Relaxed structures from a DFT study of these cases:
- C on Si's site with added H near the interface of nitrided SiO2 on the polar faces of 4H-SiC
- C on Si's site near the interface of nitrided SiO2 on the polar faces of 4H-SiC

They can include metastable forms and reference structures, such as a clean host or a free molecule. Learned potentials proposed many of the starting structures, and made any amorphous part.

A periodic cell (C84H4N13O62Si121, charge -1), relaxed in HSE06:
284
Lattice="11.0972 0 0 -0.4268 11.089 0 -0.4669 -0.38 26.8402" pbc="T T T"
C 7.988 0.707 0.552
C 2.028 2.067 0.729
C 3.286 7.297 0.7
C 0.202 7.951 0.689
C 10.127 2.946 0.816
C 6.333 6.526 0.765
N 5.004 1.384 0.939
C 1.212 5.066 0.879
N 8.369 8.792 0.904
N 5.403 9.571 0.884
N 10.541 10.975 0.912
N 7.092 3.616 0.987
N 4.192 4.292 0.991
N 9.244 5.831 1.025
N 2.448 10.255 0.955
Si 9.727 1.139 1.324
Si 5.023 7.861 1.306
Si 1.99 8.555 1.344
Si 10.042 9.293 1.311
Si 7.1 10.012 1.273
Si 1.575 0.329 1.375
Si 6.679 1.909 1.364
Si 3.759 2.596 1.381
Si 0.763 3.34 1.441
Si 2.943 5.524 1.442
Si 8.042 7.083 1.423
Si 4.137 10.764 1.38
Si 8.771 4.144 1.451
Si 5.839 4.785 1.455
Si -0.164 6.256 1.482
C 9.677 1.14 3.22
C 6.707 1.863 3.25
C 4.989 7.78 3.213
C 1.989 8.502 3.234
C 10.12 9.243 3.216
C 7.125 10.036 3.194
C 1.575 0.385 3.255
C 3.711 2.6 3.268
C 0.743 3.343 3.3
C 8.826 4.096 3.311
C 5.852 4.837 3.315
C 2.879 5.572 3.304
C -0.124 6.295 3.327
C 7.973 7.064 3.292
C 4.14 10.739 3.258
Si 6.274 0.148 3.89
Si 3.286 0.877 3.896
Si 0.294 1.613 3.887
Si 8.402 2.36 3.9
Si 5.425 3.097 3.91
Si 2.451 3.837 3.923
Si 10.542 4.569 3.932
Si 7.552 5.336 3.938
Si 4.579 6.071 3.922
Si 1.586 6.793 3.919
Si 9.684 7.544 3.917
Si 6.694 8.306 3.876
Si 3.705 9.013 3.875
Si 0.717 9.742 3.875
Si 8.833 10.493 3.855
C 6.273 0.146 5.784
C 3.289 0.882 5.776
C 0.292 1.616 5.765
C 8.405 2.359 5.785
C 5.431 3.102 5.792
C 2.445 3.843 5.799
C 10.542 4.577 5.803
C 7.55 5.333 5.813
C 4.574 6.072 5.803
C 1.582 6.796 5.801
C 9.681 7.541 5.795
C 6.688 8.291 5.778
C 3.705 9.012 5.775
C 0.72 9.738 5.76
C 8.829 10.485 5.754
Si 1.576 0.376 6.369
Si 9.684 1.118 6.391
Si 6.702 1.866 6.427
Si 3.726 2.607 6.411
Si 0.729 3.342 6.404
Si 8.827 4.091 6.414
Si 5.845 4.832 6.435
Si 2.87 5.571 6.427
Si -0.133 6.31 6.419
Si 7.972 7.06 6.43
Si 4.987 7.795 6.43
Si 2 8.52 6.421
Si 10.112 9.262 6.409
Si 7.122 10.007 6.418
Si 4.137 10.739 6.413
C 1.579 0.37 8.218
C 9.685 1.113 8.258
C 6.701 1.869 8.313
C 3.732 2.611 8.279
C 0.73 3.343 8.272
C 8.821 4.096 8.28
C 5.837 4.83 8.32
C 2.87 5.573 8.302
C -0.138 6.314 8.291
C 7.973 7.058 8.318
C 4.982 7.792 8.316
C 1.997 8.521 8.306
C 10.113 9.264 8.29
C 7.117 10.005 8.308
C 4.133 10.74 8.3
Si 2.029 2.072 8.848
Si -0.108 -0.097 8.897
Si 7.991 0.638 8.942
Si 10.092 2.843 8.864
Si 7.125 3.6 8.943
Si 1.156 5.091 8.897
Si 9.261 5.814 8.937
Si 8.411 8.79 8.948
Si 2.413 10.254 8.925
Si 4.988 1.374 8.951
Si 4.129 4.328 8.959
Si 6.261 6.56 8.954
Si 3.273 7.298 8.966
Si 0.287 8.033 8.952
Si 5.403 9.513 8.961
C 2 1.898 10.689
C 10.082 2.845 10.707
C 0.064 -0.044 10.776
C 8.028 0.641 10.833
C 4.995 1.377 10.846
C 7.131 3.606 10.829
C 1.159 5.068 10.755
C 9.263 5.812 10.829
C 6.259 6.562 10.844
C 8.431 8.822 10.841
C 2.284 10.369 10.815
C 4.105 4.309 10.866
C 3.247 7.319 10.87
C 0.272 8.015 10.854
C 5.365 9.52 10.863
C 1.581 0.401 11.136
Si 0.741 3.259 11.157
Si 9.79 1.146 11.44
Si 6.712 1.877 11.449
Si 8.864 4.07 11.435
Si 7.993 7.071 11.439
Si 3.648 2.544 11.494
Si 5.842 4.82 11.478
Si 2.823 5.557 11.494
Si -0.123 6.271 11.485
Si 4.963 7.776 11.503
Si 1.938 8.577 11.506
Si 10.177 9.333 11.487
Si 7.107 10.024 11.464
Si 4.054 10.773 11.497
H 1.572 0.448 12.218
C 0.748 3.272 12.883
C 9.753 1.176 13.331
C 6.687 1.891 13.315
C 8.903 4.057 13.343
C 7.997 7.069 13.301
C 7.106 10.024 13.347
C 3.664 2.594 13.422
C 5.892 4.836 13.382
C 2.815 5.517 13.418
C -0.135 6.256 13.42
C 4.957 7.736 13.419
C 1.939 8.524 13.402
C 10.134 9.329 13.406
C 4.091 10.736 13.407
Si 8.428 2.356 13.908
Si 2.199 3.748 13.896
Si -0.364 4.383 13.872
Si 7.656 5.332 13.907
Si 8.824 10.565 13.938
Si 6.245 0.172 13.958
Si 0.389 1.827 14.027
Si 5.414 3.128 13.989
Si 4.542 5.971 14.044
Si 9.683 7.594 13.955
Si 6.693 8.277 13.965
Si 3.658 8.992 13.954
C 1.545 0.455 14.125
Si 1.549 6.737 14.079
Si 3.272 0.891 14.194
Si 0.715 9.804 14.214
C 0.708 3.412 15.194
H 6.711 8.268 15.445
O 7.923 5.44 15.527
O 8.445 2.195 15.552
O 3.473 8.874 15.58
O 8.604 10.731 15.581
N 6.375 0.426 15.702
O 4.548 5.679 15.687
N 9.506 7.734 15.679
O 3.773 1.011 15.769
N 5.454 3.138 15.756
N 1.613 6.711 15.872
N 0.734 9.297 15.921
Si 7.995 0.759 16.179
Si 5.19 1.512 16.34
H 0.692 3.443 16.281
Si 2.131 8.339 16.32
Si 8.972 6.283 16.421
Si 5.021 4.506 16.722
O 10.317 5.386 16.722
Si -0.622 8.686 16.755
Si 0.587 6.175 17.181
O 6.101 5.187 17.734
O 8.219 6.746 17.748
O 7.988 0.876 17.764
O 3.924 3.92 17.816
O -0.003 7.577 17.782
O 2.623 8.274 17.843
O 9.756 9.611 17.881
O 5.08 1.594 17.967
Si 6.876 6.351 18.526
O 1.143 5.578 18.619
Si 4.041 2.587 18.741
O 5.975 7.686 18.694
O 0.301 0.612 18.806
O 2.59 1.898 18.896
Si 10.02 10.448 19.224
Si 7.648 0.39 19.251
Si 2.486 8.785 19.346
O 2.062 10.341 19.318
O 6.056 10.343 19.299
Si 1.759 0.682 19.509
Si 5.551 8.851 19.73
O 9.022 -0.227 19.797
O 7.434 5.819 19.942
Si 0.679 6.337 20.015
O 3.964 8.778 19.994
O 7.406 1.723 20.131
O 10.139 6.196 20.137
O 1.451 7.784 20.105
O 4.576 2.834 20.243
O -0.373 9.809 20.579
O 8.914 3.879 20.849
Si 8.798 5.506 20.75
O 1.477 0.84 21.115
O 6.242 8.477 21.135
Si 7.905 2.7 21.327
O 1.176 5.628 21.399
Si 5.113 2.624 21.743
Si 0.232 10.699 21.812
O 6.538 3.381 21.888
O 5.425 1.083 22.161
O 8.564 6.096 22.229
O 7.655 10.405 22.176
O 8.627 1.839 22.497
Si 6.635 9.21 22.498
O 10.559 0.12 22.75
O 3.995 3.126 22.779
O 1.265 9.939 22.805
Si 8.997 0.346 23
Si 1.284 5.771 22.996
O 5.349 9.826 23.248
O 7.338 8.142 23.437
Si 5.297 0.243 23.536
Si 7.729 6.592 23.494
O 2.327 6.915 23.453
O 1.834 4.37 23.551
O 6.395 5.697 23.69
O -0.098 6.114 23.751
O 3.743 0.211 23.895
Si 3.186 3.67 24.051
Si 2.039 10.369 24.164
O 8.652 0.033 24.57
O 4.575 7.322 24.667
O 6.163 0.87 24.774
O 4.191 4.693 24.794
Si 5.286 5.875 24.838
O 8.637 6.534 24.809
Si 2.98 7.525 24.789
O 2.549 9.055 24.926
O 1.518 0.149 25.133
O 2.65 2.545 25.081
Si 10.124 6.053 25.108
O -0.047 2.175 25.23
O 8.28 2.373 25.363
Si 7.619 0.869 25.516
O 9.979 4.476 25.486
Si 1.429 1.664 25.696
Si 9.739 2.918 25.843
O 2.546 6.72 26.135
O -0.3 7.147 26.136
O 6.099 5.898 26.224
H 0.787 4.694 26.63
